DFT results

solid Ru(C16H20) (C16H20 has SMILES CC(C)(c1ccc[cH-]1)C(C)(C)c1ccc[cH-]1), P21/c phase, molecular solid, 12 formula units in each primitive cell
functional: rev-vdW-DF2
average length of the Ru–C bonds: 2.174 Å
minimum intermolecular C–H distance: 2.61 Å
intermolecular d_min(H···H): 2.09 Å
intermolecular d_min(C···C): 3.35 Å
minimum intermolecular Ru–C distance: 4.10 Å